First-principles data

[r²SCAN on HSE06 geometries] monoclinic zirconium dioxide, silicon atom occupying a zirconium lattice site neighboring a gallium atom occupying a zirconium lattice site, charge 0, spin 1/2, about C1 symmetry, nucleus: Zr with 7 O at 2.06 to 2.22 Å, 2.22 Å from the atom with the most spin (remark: a lower, rearranged state exists): quadrupole coupling eQVzz/h of ⁹¹Zr = -46.9 MHz, net spin on the atom (in its Voronoi cell) = -0.011 electrons
[DD-PBE0 on HSE06 geometries] wurtzite aluminum nitride, zirconium atom occupying an aluminum lattice site neighboring a germanium atom occupying an aluminum lattice site, charge +1, spin 1/2, about Cs symmetry, nucleus: Zr with 5 N at 2.04 to 2.71 Å, part of the defect and with the most spin (remark: not checked against measurements; this charge is never the stable one): quadrupole coupling eQVzz/h of ⁹¹Zr = -27.7 MHz
[r²SCAN on HSE06 geometries] HZO (space group Pc), platinum atom occupying a hafnium lattice site, polar orthorhombic phase, Hf and Zr in alternate (001) planes, charge -1, spin 1/2, about C1 symmetry, nucleus: Zr with 7 O at 2.03 to 2.28 Å, 3.22 Å from the atom with the most spin (remark: not checked against measurements): quadrupole coupling eQVzz/h of ⁹¹Zr = -32.7 MHz